{"formula": "ordered In0.5Al0.5N", "sg": "No. 160", "case": "-0.8% biaxial strain parallel to (10-10)", "xc": "r²SCAN", "strain normal to the (10-10) plane [%]": 0.616}